crystal & space group & case & theory & result \\
\hline
tetragonal TiGeO4 & I4_1/amd, no. 141 & - & DFT-PBEsol & volume 10.5 Å³/atom \\
orthorhombic Nb5P & Cmmm, no. 65 & - & DFT-r2SCAN & calculated band gap 0.00 eV \\
tetragonal IrMn & P4/mmm, no. 123 & biaxial ε_∥ = +1%, (001) plane & DFT (LDA) & mean in-plane stress, positive in tension 5.038 GPa \\
orthorhombic Co5CuIn6 & Cmmm, no. 65 & - & DFT-PBEsol & density of states within about 0.4 eV of the Fermi level 0.728 states/eV per atom; spin polarisation near the Fermi level -14.57 %; shear modulus (Hill average) 51.57 GPa; Young's modulus (Hill average) 137.7 GPa; largest spin moment on one atom 0.655 μB; Poisson's ratio (Hill average) 0.335 \\